Simulation summary

Calculations on monoclinic Sr₂Lu₂Cu₂Se₃S₃ in Cm with OFR2 (remark: doubtful: it includes the strain energy of another functional's geometry) yield an energy of mixing from SrLuCuSe3 and SrLuCuS3 in the Cmcm structure of 3.435 meV/atom.